Calculated properties

According to optB88-vdW//rev-vdW-DF2, the reaction 3 Mo(PF3)6(g) + SiH4(g) → Mo3Si(s) + 18 PF3(g) + 2 H2(g) (remark: this method missed its lab check, putting depositions too far uphill) has an electronic reaction energy of 8.28 eV, a reaction free energy with each gas at 1 bar (200 °C) of -5.42 eV, a reaction free energy with each gas at 1 bar (300 °C) of -7.99 eV and a reaction free energy with each gas at 1 bar (400 °C) of -10.51 eV. At the r²SCAN with HSE06 band edges level, sulfur at the oxygen position in zirconia in Pca21 (on the 4a site with 3 Zr + 1 O neighbours at a mean 2.23 Å, in the growth that favours it most, with chemical potentials relative to the elements of -1.89 eV for S and -4.68 eV for O) (remark: not checked against measurements) shows a formation energy with Fermi level at valence band top (charge +3) of -2.18 eV, a formation energy with Fermi level at valence band top (charge +2) of -1.55 eV, a formation energy with Fermi level at valence band top (charge +1) of 0.64 eV, a formation energy with Fermi level at valence band top (charge 0) of 2.18 eV and a formation energy with Fermi level in mid gap of 2.18 eV.